Computed values

At the HSE06 level, the point defect Hf_Mg in beta-NaFeO2-type magnesium silicon nitride (sublattice concentration 1/8) shows a lattice constant a of 5.294 Å, a lattice constant b of 6.511 Å, a lattice constant c of 4.990 Å, a mean distance from the doped site to its 4 nearest neighbours of 2.235 Å and a change in volume per atom of 1.696 %.
At the r2SCAN level, the point defect P_C in cubic dititanium carbide (25% P-doped) shows a lattice constant a of 8.858 Å, a mean distance from the doped site to its 6 nearest neighbours of 2.329 Å and a change in volume per atom of 8.355 %.
According to r2SCAN, the point defect In_Zn in rhombohedral La2Rh3Zn [#166] (sublattice concentration 1/4) has a lattice constant a of 5.766 Å, a lattice constant c of 12.07 Å, a mean distance from the doped site to its 6 nearest neighbours of 2.680 Å and a change in volume per atom of 2.159 %.
According to r2SCAN, the point defect Bi_Te in cubic K3TeH [#221] (sublattice concentration 1/8) has a lattice constant a of 5.360 Å, a mean distance from the doped site to its 12 nearest neighbours of 3.835 Å and a change in volume per atom of 1.207 %.
At the r2SCAN level, Al substituting for B in LaBS3 [C2/m] (1 in 8) shows a lattice constant a of 10.64 Å, a lattice constant b of 8.369 Å, a lattice constant c of 4.537 Å, a mean distance from the doped site to its 4 nearest neighbours of 2.195 Å and a change in volume per atom of 2.666 %.
At the r2SCAN level, Pt5Cu6Zn [Immm] shows a lattice constant a of 3.834 Å, a lattice constant b of 7.267 Å, a lattice constant c of 11.47 Å, a density of 14.78 g/cm³, a mean distance to the nearest neighbour of 2.605 Å and a shortest distance between two atoms of 2.577 Å.
According to r2SCAN, tetragonal Ca2Pd4Ga3Sn [#115] has a lattice constant a of 4.385 Å and a lattice constant c of 10.24 Å.
According to r2SCAN, W substituting for Cu in GeCu2O4 [Fddd] (1 in 8) has a lattice constant a of 8.334 Å, a lattice constant b of 7.861 Å, a lattice constant c of 9.299 Å, a mean distance from the doped site to its 4 nearest neighbours of 1.965 Å and a change in volume per atom of -0.068 %.
At the r2SCAN level, the point defect Fe_Pt in cubic V7Pt [#229] (sublattice concentration 1/4) shows a lattice constant a of 5.952 Å, a mean distance from the doped site to its 8 nearest neighbours of 2.490 Å and a change in volume per atom of -1.214 %.
According to r2SCAN, the point defect Sb_Bi in monoclinic YSc2CBi [#10] (sublattice concentration 1/6) has a lattice constant a of 4.585 Å, a lattice constant b of 4.587 Å, a lattice constant c of 4.894 Å, a mean distance from the doped site to its 12 nearest neighbours of 3.283 Å and a change in volume per atom of -0.516 %.
According to r2SCAN, orthorhombic Y2Pt3CuGe4 [#21] has a lattice constant a of 5.946 Å, a lattice constant b of 5.952 Å and a lattice constant c of 10.24 Å.
As measured, LiSbF6 (R-3) has a = 5.18, c = 13.6 Å (rhombohedral, single crystal, single-crystal X-ray diffraction). According to r2SCAN, rhombohedral lithium antimony hexafluoride [#148] (remark: doubtful) has a lattice constant a of 5.085 Å.
According to r2SCAN, the point defect Lu_La in rhombohedral CeLaO2 [#166] (sublattice concentration 1/7) has a lattice constant a of 3.554 Å, a lattice constant c of 17.39 Å, a mean distance from the doped site to its 6 nearest neighbours of 2.313 Å and a change in volume per atom of -1.807 %.
According to r2SCAN, Cr substituting for Ni in Ba3NiO4 [R-3c] (1 in 4) has a lattice constant a of 7.833 Å, a lattice constant c of 16.79 Å, a mean distance from the doped site to its 3 nearest neighbours of 1.772 Å and a change in volume per atom of 0.868 %.
At the r2SCAN level, Cd5SeTe4 [I-4] shows a lattice constant a of 10.23 Å, a lattice constant c of 6.472 Å, a density of 5.642 g/cm³, a mean distance to the nearest neighbour of 2.754 Å and a mean distance from Cd to its 4 nearest neighbours of 2.804 Å.
According to r2SCAN, tetragonal Cr4NiGaS8 [#119] has a lattice constant a of 7.011 Å and a lattice constant c of 9.915 Å.
At the r2SCAN level, monoclinic Si8CGe7 [#8] shows a lattice constant a of 12.55 Å, a lattice constant b of 7.599 Å and a lattice constant c of 9.083 Å.
According to HSE06, the point defect Te_Br (next to 3 Pb) in a sheet of CaPb2Br6 (sublattice concentration 1/18) has a lattice constant a of 4.417 Å, a lattice constant b of 22.95 Å, a height between the outermost atoms of 3.597 Å, a mean distance from the doped site to its 3 nearest neighbours of 3.164 Å and a change in area per atom of -0.100 %.
According to r2SCAN, the point defect Na_Mg in monoclinic Mg2Si2PAs3 [#5] (sublattice concentration 1/8) has a lattice constant a of 11.95 Å, a lattice constant b of 5.943 Å, a lattice constant c of 5.888 Å, a mean distance from the doped site to its 4 nearest neighbours of 2.758 Å and a change in volume per atom of 0.873 %.
At the r2SCAN level, the point defect Cl_S (next to 1 Hf, 1 Sn and 1 Zr) in monoclinic HfZrSn2S8 [#12] (sublattice concentration 1/32) shows a lattice constant a of 12.89 Å, a lattice constant b of 7.354 Å, a lattice constant c of 7.352 Å, a mean distance from the doped site to its 3 nearest neighbours of 2.801 Å and a change in volume per atom of 0.878 %.
Measurements on AuAl (distorted MnP (B31) type, P21/m) find a density of 11 g/cm³ (X-ray density, Guinier X-ray diffraction). At the r2SCAN level, tetragonal AuAl [#140] shows a lattice constant a of 8.747 Å, a lattice constant c of 4.784 Å, a density of 8.128 g/cm³, a mean distance to the nearest neighbour of 2.560 Å and a shortest distance between two atoms of 2.560 Å.
According to HSE06, triclinic SrMoN3 [#1] has a lattice constant a of 3.653 Å, a lattice constant b of 6.311 Å and a lattice constant c of 6.611 Å.
According to r2SCAN, hexagonal BaPdAs [#187] has a lattice constant a of 4.356 Å, a lattice constant c of 4.786 Å, a density of 6.728 g/cm³, a mean distance to the nearest neighbour of 2.834 Å and a shortest distance between two atoms of 2.515 Å.
According to r2SCAN, the point defect Sn_Sb (next to 4 Ga) in orthorhombic Ga3AlSb4 [#20] (sublattice concentration 1/16) has a lattice constant a of 12.28 Å, a lattice constant b of 12.28 Å, a lattice constant c of 6.147 Å, a mean distance from the doped site to its 4 nearest neighbours of 2.618 Å and a change in volume per atom of -0.038 %.